Calculated properties

formula, symmetry, theory, remark, "energy of mixing ΔE_mix (reference states: Pb2TeSe6 and Zr2TeSe6, both in space group C2/m) [meV per atom]"
monoclinic PbSe6TeZr, Cm, MACE-MPA-0 (machine-learned potential), doubtful: the cell and its end members may not have kept one structure, 37.19